First-principles data

Compound & Symmetry & Functional & Remark & Energy of mixing from Se and S in the P3221 structure [meV/atom] \\
\hline
SeS2 & C2, #5 & PET-OMAD-S+D3(BJ) (machine-learned potential) & doubtful: it relaxed to a cell whose proportions differ from the given one's by over 8% & 23.91 \\